- Ti₄GeC₂P (No. 187): HISS calculated band gap 0.00 eV
- K₂AgYI₆ (No. 146): r2SCAN meta-GGA density 4.136 g/cm³, mean distance to the nearest neighbour 3.125 Å, lattice constant a 8.341 Å, lattice constant c 20.71 Å, mean distance from the Ag site to its 6 nearest neighbours 3.075 Å